Calculated properties

| Crystal | Space group | System | Theory | Remark | Result |
|---|---|---|---|---|---|
| Al1 Cu3 | #59 | Al–vacancy pair on the Cu sublattice, with the a axis shorter than b | PBEsol + transition-state theory with r²SCAN vibrations | the same calculation in r2SCAN missed its lab check on diffusion in compounds; a lower path may exist | base-10 logarithm of the a-axis defect diffusivity in cm²/s at 300 °C -10.4 |
| SiCl₂CH₂CHCH₂(ads) → CH₂CHCH₂(ads) + SiCl₂(ads) on δ-Ni₂Si(100) with Ni termination, axes b < a < c | - | - | r²SCAN+rVV10//rev-vdW-DF2 | not checked against measurements | reaction energy for separately adsorbed reactants and products 0.30 eV |
| B2H6 adsorbed on bare Si(100), with buckled dimers (p(2×2)) | - | coverage 0.85 per nm², reacted: 1 of its B on 1 Si, 1 of its H on 1 Si, rearranged, and in the adsorbate 1 B-H bond opened | RPBE-D3//r²SCAN+rVV10 | the same calculation in r2SCAN+rVV10 missed its lab check; other products may be lower | reactive adsorption energy from the gas (negative if exothermic) -0.99 eV |
| V_O filled by two H in amorphous In-Ga-Zn-O, In:Ga:Zn = 5:1:3 | - | - | HSE | a learned potential made the glass; not checked against measurements | standard deviation of the minimum single-jump activation energy across sites (H hopping among metals, charge 0) 0.61 eV |
| bare ruthenium(0001) | - | reaction Ru(EtCp)(NC4H4) → Ru(EtCp)* + NC4H4* (Ru(EtCp)(NC4H4) = (ethylcyclopentadienyl)(pyrrolyl)ruthenium) at a full inhibitor layer of acetic acid (bound by AcOH → C2H3O2* + ½ H2; 7.6 per nm²), less one molecule per cell,, 1.57 nm² cell | rev-vdW-DF2//r²SCAN+rVV10 | not checked against measurements; a surface atom is drawn up, over an unknown barrier; an inhibitor lifts off the surface, over an unknown barrier; from a constrained structure, not a true saddle; includes a rearrangement of the surface; the inhibitors move aside, over an unknown barrier | transition-state energy referenced to the reactants at infinite separation 6.74 eV; activation energy E_a referenced to the adsorbed state 7.26 eV; ΔE_TS, inhibited minus uninhibited surface, each at its best site 9.91 eV |
| [CrOF₅]⁻ anion in water | - | octahedral, singlet | B3LYP-D4/C-PCM with 12 explicit outer waters | - | mean length of the Cr–F bonds 1.818 Å; average Cr=O bond length 1.539 Å; H-bond count with outer waters (solute as donor) 0.00; no. of H-bonds accepted from outer H₂O 3 |
| clean TiN(100) surface | - | ordered monolayer of the carboxylic acid C7H6O2 (R-COOH → RCOO* + ½ H2, R = phenyl), 3.2 molecules per nm², 2 per cell | optB88-vdW on rev-vdW-DF2 geometries | this kind of calculation missed its lab check; such changes were mostly too negative; noisy by about 0.05 eV | work function change upon coating -0.09 eV |
| TaIrTe4 | Pmn21 | r2SCAN structure, axes a < b < c | LAK | without dispersion, so weakly bound layers or chains may lie too far apart; its Fermi surface is small, so slight doping could change this greatly | (ρ₀λ)_a, constant mean free path 81.8 ×10⁻¹⁶ Ω m²; ρ₀λ product along b (constant mean free path approximation) 2100 ×10⁻¹⁶ Ω m²; resistivity–mean free path product for transport along c, constant-λ approximation 1600 ×10⁻¹⁶ Ω m²; ratio λ/⟨σ⟩ of mean free path to direction-averaged conductivity (constant λ) 225 ×10⁻¹⁶ Ω m² |
| breakdown of CH₂NC already adsorbed on Co/Si-terminated CoSi(100) into CH₂* and CN* | - | - | rev-vdW-DF2 | - | d_TS(N-C), breaking bond 2.04 Å; absolute value of the transition-state imaginary frequency, frozen slab 491 1/cm; Q_ads^TS (Bader, net) -1.09 e; ZPVE correction to the forward barrier height -0.11 eV |
| anatase TiO₂ supercell of 8 formula units with 2 Ti replaced by Dy and 1 O vacancy | - | lowest arrangement found, stress-free, space group P1 | r²SCAN+rVV10 | not checked against measurements; the anatase cell is probably only metastable; the anatase cell is partly reconstructed | mean bond distance around Ti 1.900 Å; effective co-ordination number of titanium 4.9; mean bond distance around Dy 2.263 Å; effective co-ordination number of dysprosium 6.4 |
| the aqueous cleavage of the Si-Si bond of SiH3-SiH3 (a cluster model of silicon) by water (helped by NH3) | - | 3 further explicit waters, etchant at 1 mol/L, associative path | r²SCAN-D4/SMD//B3LYP-D4 | this method missed its lab check | G(reactant complex) − G(separated reactants) at 25 °C 28.9 kJ mol⁻¹; Gibbs energy of activation for TS1 measured from the separated reactants (Si-O formation and H transfer, 25 °C) 68.7 kJ mol⁻¹; Gibbs energy change from the separated reactants to the first intermediate (adduct) at 25 °C 64.1 kJ mol⁻¹; free energy of the second transition state (Si–Si bond breaking) with respect to the isolated reactants at 25 °C 83.0 kJ mol⁻¹; relative Gibbs energy ΔG of INT2 (bond cleaved, incoming group bound to the central atom, 25 °C, separated reactants as zero) 59.0 kJ mol⁻¹; Gibbs energy ΔG of transition state 3 (hydrogen transfer step) with respect to infinitely separated reactants at 25 °C 52.5 kJ mol⁻¹ |
| gaseous Ta(O)H2⁻ | - | singlet, anion of: dihydridooxotantalum | ωB97X-D3(BJ) | a ground state's spin is unsure | Hirshfeld charge on Ta -0.03 e; Hirshfeld charge on O -0.50 e; Hirshfeld partial charge on each hydrogen atom -0.24 e |
| AlN (aluminum nitride) | - | Sb_Al center, neutral, 1e20 defects/cm³ | r²SCAN + T-matrix and Boltzmann transport | this method missed its lab check | average inverse relaxation time for phonon-defect scattering at 2 THz 18 ns⁻¹; average inverse relaxation time for phonon-defect scattering at 3 THz 360 ns⁻¹; average inverse relaxation time for phonon-defect scattering at 4 THz 190 ns⁻¹; average inverse relaxation time for phonon-defect scattering at 6 THz 100 ns⁻¹; average inverse relaxation time for phonon-defect scattering at 8 THz 120 ns⁻¹; average inverse relaxation time for phonon-defect scattering at 12 THz 130 ns⁻¹ |
| hexagonal La2O3 | P-3m1 | interstitial H next to interstitial H, charge +2, at a 4-fold site of O, C1 but nearly Cs symmetry, local vibrational mode: the 6th highest of 6, shared by the defect's H and H | r²SCAN | - | harmonic isotopic wavenumber shift for H → D substitution at both H sites of the defect -274.7 1/cm; ratio of harmonic wavenumbers before and after replacing both H atoms in the defect with deuterium 1.398 |
| detachment of CH₂ from surface-bound W(CH₂), with both CH₂ and W staying adsorbed, on W(110) | - | - | harmonic transition-state theory on optB88-vdW//rev-vdW-DF2 | the same calculation in rev-vdW-DF2 missed its lab check on barriers | log10 k_fwd (s⁻¹) at 200 °C 10.5; log10 k_fwd (s⁻¹) at 300 °C 10.9; log10 k_fwd (s⁻¹) at 400 °C 11.2; log10 of the reverse rate constant in s⁻¹ at 300 °C, per site at unit coverages 7.5 |
| gas-phase dissociative electron attachment e⁻ + EtCOOH → CH3CH2CO2⁻ + H | - | parent molecule: propionic acid | PBE0-D3(BJ)//ωB97X-D3(BJ) | not checked against measurements | 0 K thermochemical threshold energy 1.39 eV |
| SiI₃OH on tetragonal WSi₂(112) with Si termination | - | - | r²SCAN+rVV10//rev-vdW-DF2 | the same calculation in rev-vdW-DF2 missed its lab check on binding energies | harmonic free energy of adsorption at 10 Pa and 200 °C 0.53 eV; harmonic free energy of adsorption at 10 Pa and 300 °C 0.82 eV; harmonic free energy of adsorption at 10 Pa and 400 °C 1.10 eV |
| amorphous TiO2 with 4.1 OH per nm² | - | H2O adsorbed on a full inhibitor layer of trimethoxy(propyl)silane (bound by Si(nPr)(OMe)3 + H* → SiC5H13O2* + CH4O; 2.0 per nm²), 1.46 nm² cell | r²SCAN+rVV10 | one patch of a glass that a learned potential made; the reference surface relaxed to a lower form | difference in cell dipole moment, after minus before adsorption (positive if its positive end points outward) 0.11 e Å; ZPE correction to E_ads 0.11 eV; ΔS_ads (harmonic, 250 °C, 1 bar) -146 J/(mol K) |
| low-k organosilicate glass (SiCOH) with a 1:3 CH3:Si ratio (Si₃₀C₁₀O₅₅H₃₀ supercell) | - | one Cl2 molecule, at one cell's bottleneck, in a ring of 13 Si and 13 O atoms, centred 1.66 Å from the nearest atom of the undisturbed glass, closest contact Cl to H 2.61 Å, at the transition state | r²SCAN+rVV10 | the glass is a bond-switching model; a lower path may be missing | maximum guest harmonic frequency in the frozen-host approximation 560 1/cm; 2nd highest harmonic normal-mode frequency of the gas species with the glass network fixed 140 1/cm; 3rd highest harmonic normal-mode frequency of the gas species with the glass network fixed 110 1/cm; harmonic vibrational frequency of the guest's 4th highest mode with the glass atoms frozen 90 1/cm; harmonic vibrational frequency of the guest's 5th highest mode with the glass atoms frozen 90 1/cm |
| Ti-alloyed polar Pca2₁ Hf₀.₅Zr₀.₅O₂ with Ti on 6.25% of cation sites | - | (111) film at +1% biaxial strain, one quasi-random Hf15Zr15Ti2O64 cell | r²SCAN+rVV10 | - | mean Ti charge state from Bader partitioning, positive for electron loss 2.36 e; mean Hf charge state from Bader partitioning, positive for electron loss 2.73 e; mean Zr charge state from Bader partitioning, positive for electron loss 2.69 e; mean O charge state from Bader partitioning, positive for electron loss -1.35 e |
| [VOF₃(OH)(H₂O)]⁻ anion in water | - | octahedral, singlet | B3LYP-D4/C-PCM with 12 explicit outer waters | - | mean length of the V–F bonds 1.866 Å; average V=O bond length 1.570 Å; ⟨r(V–O_OH)⟩ 1.797 Å; d_avg(V–OH₂) 2.555 Å; H-bond count with outer waters (solute as donor) 3; no. of H-bonds accepted from outer H₂O 7 |
| gas-phase reaction HfEtCl3 → HfHCl3 + C2H4 | - | - | r²SCAN-D4//PBE0-D3(BJ) | not checked against measurements; the saddle lies below the separated products | enthalpy of activation, ΔH‡, at T = 298 K for one step 127.9 kJ mol⁻¹ |
| amorphous Al2O3 with 7.2 OH per nm² | - | reaction O-H* + SiMe3(NEt2) → O-SiMe3* + HNEt2 (SiMe3(NEt2) = (diethylamino)trimethylsilane), 1.11 nm² cell | ωB97M-V//r²SCAN+rVV10 | not checked against measurements; one patch of a glass that a learned potential made; the slab has a lower form | ΔE, separated reactants → adsorbed products -1.49 eV; reaction energy between isolated reactants and isolated products -1.10 eV; desorption energy E_des of the gas-phase product 0.39 eV |
| clean Si0.75Ge0.25(001)-2×1 | - | gain peak (mostly the antisymmetric stretch of H bonded to two Si) in the infrared difference spectrum (after less before, reacting groups only, field normal to the surface, 20 cm-1 line width) of the step Si2H6(g) → Si2H5* + H* (at the two atoms of one dimer (bare Si and bare Si)), 2.4 nm² cell | r²SCAN+rVV10 | the product may have lower forms | ω_harm 1777 1/cm |
| amorphous In-Ga-Zn oxide (In:Ga:Zn = 1:1:2) | - | O atom (neighbours Zn at 1.83 Å (which has 4 O), Zn at 1.91 Å (4 O), Zn at 1.92 Å (4 O)), defect-free, quenched sample 1, 1 eV broadening, energy scale calibrated to ZnO's measured peak | LAK with a full core hole on r²SCAN geometries | not checked against measurements; a learned potential made the glass | σ_peak (O K-edge absorption, 1st of 4 peaks) 0.78 Mb; O K-edge absorption cross section at the 2nd of 4 peaks 0.89 Mb; O K-edge XANES peak cross-section (peak 3 of 4) 0.72 Mb; peak absorption cross section σ_peak at the oxygen K edge (4th peak out of 4) 0.47 Mb |
| amorphous Ga-Zn mixed oxide with a molar Ga-to-Zn ratio of 5:1 | - | Ga atom (neighbours O at 1.84, 1.86 and 1.97 Å; nearest metal Zn at 3.02 Å; 1.81 Å from the defect) with the most spin in its sphere at an O vacancy (charge +1; the missing O was bonded to 2 Ga and 1 Zn; nearest metals Ga at 1.8 Å, Zn at 2.0 Å, Ga at 2.7 Å, Ga at 3.2 Å and Ga at 3.7 Å) | HSE06 on r²SCAN geometries | not checked against measurements; a learned potential made the glass; this method's Ga and In couplings were 30 to 70% too small in two measured radicals; the isotropic part lacks core polarization; this form is never the stable one in HSE06 | isotropic hyperfine parameter for ⁶⁹Ga 2649 MHz; ⁶⁹Ga hyperfine tensor principal component with the smallest absolute value 2578 MHz; ⁶⁹Ga hyperfine principal value (intermediate in magnitude) 2581 MHz; ⁶⁹Ga hyperfine coupling A_zz (largest-magnitude principal value) 2789 MHz |
| TiSi₂ (titanium disilicide) | #70 | freestanding NW (wire axis ∥ [100], D = 1.21 nm), with a the shortest axis and c the longest, 39 atoms per repeat, as Ti13Si26 | r²SCAN | not checked against measurements; partly reconstructed from the ideal cut | formation energy per atom relative to the parent bulk crystal at 0 K 0.543 eV per atom; excess energy per unit nominal surface area at 0 K 1.88 J m-2 |
| amorphous SiO₂ with a methylated surface, used as a model of SiOCH, having 2.8 Si-CH₃ and 1.4 OH per square nanometer | - | reaction O-[C3H9Si]* + Hf(NMe2)4 → O-Hf(NMe2)3* + [C3H9Si]NMe2 (Hf(NMe2)4 = tetrakis(dimethylamido)hafnium) at a full inhibitor layer of (dimethylamino)trimethylsilane (bound by SiMe3(NMe2) + H* → SiC3H9* + C2H7N; 0.7 per nm²), 1.45 nm² cell, gas at 10 Pa | transition-state theory on optB88-vdW//r²SCAN+rVV10 | not checked against measurements; an unconfirmed saddle; one patch of a glass that a learned potential made; the slab may have a lower form; with estimated vibrations | log10 of the forward rate constant from the adsorbed state (s⁻¹) at 250 °C -5.4 |
| polar orthorhombic ZrO₂ (space group 29) with cation-site Mg at 3.12% and compensating O vacancies on 1.56% of the O sublattice | - | (001) film at +2% biaxial strain, one quasi-random Zr31MgO63 cell, uniform polarization reversal through the tetragonal structure | r²SCAN+rVV10 | the tetragonal structure is no minimum here, so the path may pass by others | mean anion displacement relative to the cations 0.489 Å; Z* of an anion averaged over its travel -1.89 e |
| reaction Ni(dmap)2* → Ni(CH3N(CH3)CH2C(CH3)O)(dmap)* + H* on Ni/Si-terminated NiSi(111) | - | dmap: 1-dimethylamino-2-propoxide | RPBE//rev-vdW-DF2 | this method puts whole depositions too far uphill | reaction energy for separately adsorbed reactants and products -1.33 eV |
| amorphous In-Zn mixed oxide with a molar In-to-Zn ratio of 1:2 | - | In atom (with a share of the trapped electrons; neighbours O at 2.09, 2.10, 2.17, 2.21 and 2.63 Å; nearest metal In at 2.96 Å; 2.31 Å from the defect) at an O vacancy holding one H (charge -1; as H on metal; the missing O was bonded to 4 In; nearest metals In at 1.9 Å, In at 2.2 Å, In at 2.3 Å, In at 2.7 Å and Zn at 2.9 Å) | LAK ΔSCF on r²SCAN geometries | not checked against measurements; a learned potential made the glass; it may ionize in a larger cell; metals trap two of the electrons, and in HSE06 such forms are almost never as stable as charge +1; without the cell's charged background, about 0.2 eV higher per unit of positive charge | In 3d core-level shift (CLS) from the mean In binding energy in the pristine film -0.51 eV |
| gas-phase reaction Ta(NtBu)(NEtMe)3 + HF → Ta(NtBu)F(NEtMe)2 + HNEtMe | - | - | PBE0-D3(BJ) | not checked against measurements; the reactants first form a complex; the barrier from the reactants' complex may be much higher | one-step activation enthalpy at 298 K relative to the separated reactants -35.8 kJ mol⁻¹; entropy of the transition state relative to the separated reactants at 298 K and 1 bar, single step -158 J/(mol K) |